First-principles data

crystal; space group; lab value; theory; heat of formation [eV per atom]
bismuth niobate; P2/c; -; r2SCAN; -2.3
Ca2La2TeSe3; R-3m; -; r2SCAN+rVV10; -2.1
barium hexafluorohafnate; R-3; -; r2SCAN; -4.2
CaLa5In2; I4/mmm; -; r2SCAN; -0.4
NaHoTe2; R-3m; -; r2SCAN+rVV10; -1.6
beryllium diboride; P63mc; BeB2 (phase not stated): formation enthalpy -15.5 kcal/mol (298 K); r2SCAN; 0.0
InAsTe2; R-3m; -; HSEsol; -0.1
K2SnTe5; I4/mcm; -; r2SCAN; -0.6
Na2TiCl6; P-3m1; -; r2SCAN+U+rVV10; -1.9
LiTl2ZnScTe4; R3m; -; r2SCAN; -0.8
GeTeCl2; P21/m; -; r2SCAN+rVV10; -0.6
YSc4O; Cmcm; -; r2SCAN; -0.9